[an optimally tuned hybrid (PBE-based, with a spin-orbit correction)] SrCaO2 in R-3m: theoretical direct–fundamental bandgap difference (optimally tuned hybrid functional) = 0.26 eV
[r²SCAN] calcium metavanadate in C2/m, (20-1) face: surface energy = 0.44 J m⁻²
[r²SCAN] SiW in P-6m2: magnetic moment = 0.00 μ_B/atom
[r²SCAN] Mg5RhPb in P4/mmm: photon-energy span of the hyperbolic band = 0.00 eV, CIE 1976 a,b chroma = 3, L* colour parameter = 84, a* (+ red, − green) = -3, b* value = 1, lowest plasma energy ħω_p over all polarisations = 4.93 eV